First-principles data

[DSH+SOC] Ca2In4S5O3 (Cm, no. 8): calculated electronic band gap = 2.66 eV
[PET-OMAD-S (machine-learned potential)] Ca3Al2Te6 (R3, no. 146), -2% biaxial strain parallel to (0001): cell volume per atom = 35.6 Å3/atom
[rVV10] HfV3S3Se5 (P3m1, no. 156) (remark: without LO-TO splitting): highest-frequency Γ mode without LO–TO splitting = 330 cm⁻¹
[r2SCAN meta-GGA] W2Si3C5 (R3m, no. 160): a-axis length = 3.104 Å, cell length c = 40.62 Å, theoretical density = 7.526 g/cc, average nearest-neighbour interatomic distance = 1.927 Å
[r2SCAN meta-GGA] Mo3In (P4/mmm, no. 123), in the unit cell of Ta3In: ρλ perpendicular to the c-axis = 13.87 10⁻¹⁶ Ω m², c-axis resistivity–mean free path product = 23.02 10⁻¹⁶ Ω m²
[r2SCAN meta-GGA] HfRu2Si2 (I4/mmm, no. 139), in the unit cell of HfNi2Si2: c-axis resistivity–mean free path product = 6.690 10⁻¹⁶ Ω m²
[DFT-LDA] RbScZnBr3Cl3 (P1, no. 1) (remark: doubtful: it includes the strain energy of another functional's geometry): alloy formation enthalpy from the P312 parent compounds RbScZnBr6 and RbScZnCl6 = -0.748 meV/atom
[PBE0] Li2MgBr4 (Cmmm, no. 65), +2.25% shear deformation between [100] and [001]: lowest ω_opt(Γ) (< 0 if imaginary) = 61.10 cm⁻¹